compound & symmetry & functional & formation energy [eV per atom] \\
\hline
SrLa2Cu3Ag3 intermetallic & P-62m & PET-OMat-S (machine-learned potential) & -0.21 \\